Computed values

At the PBEsol level, a (11-20)-oriented surface of CuAg3Co3 (R3m, rhombohedral) (5.3 Å thick film) shows a magnetic moment per atom of 0.8 μ_B/atom. At the HSE06 level, the (11-20) surface of SrMgZn (P-6m2) (7.2 Å film) shows a calculated bandgap energy of 0.0 eV. At the WC level, a (11-20) thin film of AuLaAs (~9 Å thick, indexed on the ordered crystal's axes, outermost Au replaced by Ag) shows a calculated bandgap energy of 0.0 eV. According to HSE12s, Ge_P (site 2 of 5) in Al5InP5Sb (Cm, monoclinic) (on 1 of 15 sublattice sites) (remark: doubtful) has a total spin magnetic moment of the cell of 0.000 μ_B and a maximum site-projected spin moment of 0.000 μ_B. According to HSE06, a (010)-oriented surface of CdCu2GeSTe3 (Cm, monoclinic) (12.7 Å thick film) has a γ_surf of 0.4 J/m². According to WC, Au2Pd9Mn (P4/mmm, tetragonal) (remark: doubtful) has an electron spin polarization in an energy window around EF of 2.61 %. At the MS-B86bl level, Fe2RuOsP4 (Pm, monoclinic) shows a density of states within about 0.4 eV of the Fermi energy of 0.333 states/eV per atom, an electron spin polarization in an energy window around EF of -22.62 %, a maximum site-projected spin moment of 0.355 μ_B and a ΔH_mix relative to RuFeP2 (Pmc21) and OsFeP2 (Pmc21) of -1.355 meV/atom. At the r²SCAN level, Sn substituting for Bi (site 3 of 4) in MgBi4O8 (P1) (1 in 8) shows a unit-cell edge length a of 5.903 Å, a lattice constant b of 6.195 Å, a cell parameter along the c axis of 6.574 Å, a mean dopant–neighbour distance over the 6 closest atoms of 2.112 Å and a relative change in mean atomic volume of -1.125 %. At the PBEsol level, the (110) surface of Sr3YZn4 (P4/mmm) (13.2 Å film) shows a work function Φ of 3.0 eV. At the HSE06+D3(BJ) level, V3WSe8 (Cm, monoclinic) shows a maximum site-projected spin moment of 1.398 μ_B. According to r²SCAN-L, a (10-11)-oriented surface of Ga8Ni6Mg (R-3, rhombohedral) (11.2 Å thick film) has a work function Φ of 4.5 eV. According to PBEsol, Pb substituting for Co in Co (Fm-3m) (1 in 27) has a unit-cell edge length a of 3.512 Å, a mean dopant–neighbour distance over the 12 closest atoms of 2.588 Å and a relative change in mean atomic volume of 3.613 %. According to r²SCAN+SOC, a (11-20)-oriented surface of CuSrAs (P-6m2, hexagonal) (10.4 Å thick film) has an E_vac − E_CBM of 3.1 eV. According to PBEsol, CuBaSbSe3 (P21/m, monoclinic) has a minimum optical phonon frequency ω_min at the Γ point (imaginary modes negative) of 37.07 cm⁻¹. At the rVV10 level, PbGeSe2 (Cm, monoclinic) shows a Hill shear modulus of 15.27 GPa, a Hill Young's modulus EH of 38.91 GPa, a ΔH_mix relative to GeSe (R-3m) and PbSe (R-3m) of 27.59 meV/atom and a ν_VRH of 0.274. According to r²SCAN, ordered TiAgCuAl0.75Ga0.25 (P-43m, cubic) has an average volume per atom of 15 Å³ per atom.